low-density a-InGaZnO4 model with ρ = 5.24 g·cm⁻³, O atom (bonded to 2 In and 2 Zn at 1.92 to 2.16 Å), sample 2, generated by quenching, no defect introduced by r²SCAN (remark: such values missed their lab check; a learned potential made the glass) -> nuclear quadrupole coupling constant C_Q of ¹⁷O 2.16 MHz, asymmetry η_Q of the quadrupole coupling tensor 0.59
amorphous InGaO_x (In/Ga = 2/1), O atom (bonded to 2 In and 2 Ga at 1.91 to 2.26 Å), sample 1, generated by quenching, no defect introduced by HSE06 on r²SCAN geometries (remark: such values missed their lab check; a learned potential made the glass) -> nuclear quadrupole coupling constant C_Q of ¹⁷O 2.33 MHz
amorphous oxide with a metal composition of In:Ga:Zn = 2:1:1, O atom (neighbours In at 2.05 Å (which has 5 O), In at 2.09 Å (6 O), In at 2.29 Å (4 O); 2.26 Å from the defect) at an O vacancy holding one H (charge -1; as H on metal; the missing O was bonded to 3 In and 1 Zn; nearest metals Ga at 1.6 Å, In at 1.7 Å, In at 2.4 Å, Zn at 3.0 Å and In at 3.6 Å) by r²SCAN (remark: such values missed their lab check; a learned potential made the glass; metals trap two of the electrons, and in HSE06 such forms are almost never as stable as charge +1) -> nuclear quadrupole coupling constant C_Q of ¹⁷O 5.58 MHz, asymmetry η_Q of the quadrupole coupling tensor 0.60